Within r2SCAN molecular dynamics, the recoil ejection of SiBr from the surface of hydrogen-terminated silicon (111) surface (one H per topmost atom) after replacing 7.8 hydrogen atoms per square nanometer with bromine (kick along the outward normal to the group SiBr as a whole, which has 3 Si-Si bonds to the surface and whose Si lies 2.23 Å below the highest atom, 1.15 nm² cell at 0 K, one trajectory after a recoil of 16.16 eV) is found to have a pull-back force on SiBr at 9.69 fs of 3.10 eV/Å, a pull-back force on SiBr at 19.92 fs of 4.36 eV/Å, a pull-back force on SiBr at 30.5 fs of 3.79 eV/Å, a pull-back force on SiBr at 41.6 fs of 2.43 eV/Å, a pull-back force on SiBr at 55.24 fs of 1.70 eV/Å and a pull-back force on SiBr at 67.69 fs of 1.61 eV/Å.